Simulation summary

| Crystal | Symmetry | Case | Theory | Result |
|---|---|---|---|---|
| BaMg₂O₃ | Immm | at 2 GPa | DFT-r2SCAN | lowest optical phonon at the zone centre (negative if imaginary) 117.7 cm⁻¹; mean lattice thermal conductivity at 300 K 11.55 W/(m K); mean lattice thermal conductivity at 300 K with a single isotope of each element 11.80 W/(m K) |
| In₄As₃Bi | P-43m | - | DFT (LDA) | theoretical band gap 0.00 eV |